Simulation summary

We ran RPBE on rescaled r2SCAN geometries on the Cl interstitial (Cl<sub>i</sub>) in AuAl<sub>2</sub> (gold dialuminide) (#225) (alternative low-energy site, Cl coordinated by 2 Al and 2 Au, 1.67 Å from the nearest ideal Al position, with host Al displaced off-lattice) (remark: not checked against measurements) and found that its energy relative to the most stable r2SCAN site (Cl with 4 Al and 1 Au neighbors, host Au displaced off the lattice sites) excluding zero-point energy is 0.05 eV.